Ru(0001) with O adatoms occupying one in four hcp hollows in a (2×2) array, reaction Ru(dmbd)(CO)3 → C9H9O3Ru* + H* (dissociative adsorption; dmbd = 2,3-dimethylbutadiene), periodic surface cell, 1.01 nm² | r2SCAN+rVV10 (remark: this method missed its lab check on barriers; a higher saddle may lie on the way) | transition-state energy relative to the adsorbed state 1.88 eV | relative energy of the transition state (zero = separated reactants) -1.85 eV | energy barrier of the reverse step 0.28 eV
Si(111) surface covered with adsorbed hydrogen, reaction H(g) + H* → H2(g) (abstraction by a radical) at a surface Si atom, periodic surface cell, 1.15 nm² | RPBE//r2SCAN+rVV10 (remark: not checked against measurements) | energy change on going from the separated reactants to the separated products -1.23 eV | reaction energy from separated reactants to adsorbed products, before desorption -1.23 eV | desorption energy of the gaseous product 0.00 eV
single Mo atom adsorbed on a pseudomorphic Zn bilayer on Cu(111) | RPBE (remark: not checked against measurements; the adatom is metastable, as it's lower once it enters or rearranges the surface; functionals disagree on its spin; the added element's arrangement is assumed) | lowest hopping diffusion barrier 0.517 eV
ZnInGaO₄ [R3m, no. 160], vanadium replacing Ga, ordered model, q = +2 | PBEsol (remark: its small supercell probably lowers the symmetry) | on-site IFC of V (softest axis) 20.5 eV/Å² | on-site force constant of V along the intermediate principal axis 39.6 eV/Å² | V self-force constant along the stiffest principal axis 39.6 eV/Å²
unsupported (100) nanosheet comprising 6 cationic layers of orthorhombic Pca21-Hf₀.₅Zr₀.₅O₂, polar axis c, Hf and Zr in alternate planes, 1×2 cell, bare, doped with 1 La for Hf and 1 interstitial H per 51 Å² cell, dopants in the middle layers | one-shot HSE06 on r2SCAN+rVV10 orbitals and geometries (remark: not checked against measurements) | dissolution energy of hexagonal La₂O₃ together with H₂O (displaced host cations form monoclinic HfO₂) 0.619 eV per La
gaseous Ni(thd)2, thd: 2,2,6,6-tetramethyl-3,5-heptanedionato | PBE0-D3(BJ) (remark: a ground state's spin is unsure) | E_T − E_S 6.1 kJ/mol
one added water molecule (whole or as two hydroxyls) in amorphous In-Ga oxide (In:Ga = 1:5), at a site beside a void where it rests at charge 0 as two hydroxyls, with O bonded to Ga at 1.85 Å, Ga at 2.17 Å, and O bonded to Ga at 1.87 Å, Ga at 1.94 Å | HSE06 (remark: a learned potential made the glass; not checked against measurements, and a related check on crystals missed; one site in one model) | energy of the dissociated state (two OH groups) relative to the molecular state -0.10 eV
a-HfO₂ slab with 6.7 surface OH per nm², tetrakis(tert-butoxo)hafnium adsorbed on a full inhibitor layer of acetylacetone (enol) (bound by Hacac + OH* → C5H7O2* + H2O; 3.3 per nm²), less one molecule per cell,, simulation cell cross-section 1.19 nm² | r2SCAN+rVV10 (remark: not checked against measurements; crowded by its periodic images; one patch of a glass that a learned potential made) | energy of molecular adsorption, with negative values meaning bound -0.92 eV
C [Fd-3m], La on C's site, charge -1 | PBEsol (remark: from a small supercell, whose images affect the defect strongly) | lanthanum–carbon distance for the 4 closest carbon neighbors 2.04 Å | stretching force constant between lanthanum and each of its 4 nearest carbon atoms 22.3 eV/Å²
oxygen vacancy in amorphous In–Zn–O (In:Zn = 1:2) | r2SCAN (remark: a learned potential made the glass; not checked against measurements) | sample-to-sample standard deviation of the long-range migration barrier out of the deepest site, charge state +2 0.15 eV
isolated system of one neutral lutetium atom and one neutral tungsten atom, pair energy minus the sum of the isolated-atom energies, lowest state found | scalar-relativistic r2SCAN (remark: not checked against measurements; lacks spin-orbit coupling, which matters here) | interaction energy ΔE_int at 1.8 Å 3.011 eV | interaction energy ΔE_int at 2 Å -0.263 eV | interaction energy ΔE_int at 2.2 Å -1.321 eV
regular Al-O bond near the interface of Al2O3 on Ga-terminated GaAs(001), 1.2 Å into the amorphous Al2O3 from interface 1, the upper cation-terminated (001) face of GaAs against Al2O3, total charge 0, reaction: Al-O + H2 → Al-H + H-O | RPBE (remark: one path at one site in one model; not checked against measurements) | IS energy referenced to the separated reactants, neutral site and gas-phase H₂ 1.01 eV | transition-state energy relative to the isolated neutral site and gas-phase H₂ 1.94 eV | energy change from the isolated neutral site and gaseous H₂ to the final state 1.46 eV
hydroxylated α-cristobalite SiO₂(101) (single silanols, 4.9 OH/nm²), band of the wag of SiH2 bonded to two O (mixed with the Si-O stretch of OH bonded to Si; one mode per cell) at the reacting site after the step O-SiH3* + H2O → O-SiH2(OH)* + H2 (earlier: SiH3(NiPr2) binds at O-H and loses NiPr2 as HNiPr2), supercell cross-section 1.6 nm² | rev-vdW-DF2 (remark: such values missed their lab check in r2SCAN+rVV10; the product may have lower forms) | ν̃_harm 900 cm-1
aqueous cleavage of the Ge-Si bond of Ge(OSiH3)3-SiH3 (a cluster model of SiGe under its native oxide) by F⁻, 1 M etchant, 3 more waters treated explicitly, associative channel | r2SCAN-D4/SMD//B3LYP-D4 (remark: this method missed its lab check) | relative Gibbs energy of the pre-reactive complex (25 °C, separated reactants as zero) 29.0 kJ/mol | Gibbs energy of the addition intermediate at 25 °C measured from the isolated reactants 7.0 kJ/mol | Gibbs energy of the second transition state relative to the separated reactants (Ge-O forms, Ge-Si breaks and H transfer, 25 °C) 146.3 kJ/mol | G_rel of the product complex (25 °C, reference: infinitely separated reactants) -16.8 kJ/mol
β-Si₃N₄, O replacing N adjacent to a Si-on-N antisite, charge -2, C1 symmetry, atom: the defect's O, with 2 Si as neighbours | r2SCAN | Si–O–Si valence angle 132 degrees
OH on bare C54-phase TiSi₂(001), associative (non-dissociative) adsorption at 0.64 nm⁻² | optB88-vdW (remark: the thin slab distorts; the surface is metastable, as it has a lower form) | shortest O(adsorbate)-Ti(surface) bond length 1.83 Å